First-principles data

DD-PBE0 on HSE06 geometries run on ZnO (zinc(II) oxide), As incorporated on the Zn sublattice (AsZn), charge +2, spin 1/2, about C3v symmetry, nucleus: Zn with 4 O at 1.94 to 2.16 Å, 3.35 Å from the atom with the most spin, mean of 3 alike (remark: this charge is never the stable one) finished: ⁶⁷Zn quadrupolar coupling constant CQ = 28.6 MHz, net unpaired spin inside the atomic Voronoi polyhedron = 0.003 electrons